Computed values

We ran DFT (r2SCAN) on an O atom (bonded to 2 In and 2 Zn; 3.41 Å from the defect) at an O vacancy (charge +2; the missing O was bonded to 2 In, 1 Ga and 1 Zn; nearest metals Zn at 1.9 Å, Ga at 2.0 Å, In at 2.3 Å, In at 3.1 Å and In at 3.6 Å) in low-density non-crystalline InGaZnO₄ (mass density 5.24 g/cm³) (remark: not checked against measurements; a learned potential made the glass; includes a lasting rearrangement of the glass; without the cell's charged background, about 0.2 eV higher per unit of positive charge; with the core hole its sign may differ) and found that its initial-state O 1s binding-energy shift (relative to its element's mean in the defect-free film) is 0.02 eV and its initial-state O 1s binding-energy shift (relative to the same atom without the defect) is 0.12 eV.